Ta3Mo3Al2C4 in #164 was studied in r2SCAN+SOC, where its volume equals 13 Å^3/atom. Ta8Ge3C in #89 was studied in HSE06, where its theoretical bandgap energy equals 0.0 eV.